First-principles data

## c-boron nitride, H_i-V_B associate, charge -2, C3v symmetry, local vibrational mode: the only one, mainly a stretch of N-H
r²SCAN results
harmonic frequency shift on replacing the defect's hydrogen with deuterium: -767.6 cm-1
ratio of harmonic wavenumbers before and after replacing the H atom in the defect with deuterium: 1.365
change in harmonic vibrational frequency upon ¹⁵N labeling of one ¹⁴N located 1.05 Å from the H of the defect: -6.2 cm-1

## elementary step CHCHCC(O)CH2CH2CC* + O* → CCHCC(O)CH2CH2CC* + OH* on Ir(100)
harmonic transition-state theory on r2SCAN+rVV10//rev-vdW-DF2 results
remark: the same calculation in rev-vdW-DF2 missed its lab check on barriers
log10 of the site-normalized forward rate constant in s⁻¹ at unit coverages, 200 °C: 3.3
log10 of the site-normalized forward rate constant in s⁻¹ at unit coverages, 300 °C: 5.0
log10 of the site-normalized forward rate constant in s⁻¹ at unit coverages, 400 °C: 6.2
log10 of the reverse rate constant in s⁻¹ at 300 °C, per site at unit coverages: 8.4